DFT results

r²SCAN+rVV10 gives one Ne atom in a-HfO₂ (at the top of the barrier for crossing a ring of 4 Hf and 4 O at one periodic cell's bottleneck, centred 1.47 Å from the nearest atom of the undisturbed structure, closest gas–glass contact Ne–O 2.12 Å) (remark: a learned potential made the glass; bonds of the glass change) a q_Bader(Ne) of -0.06 e, a maximum atomic displacement of the glass of 0.72 Å and a strain energy E_strain of the host glass of 1.23 eV.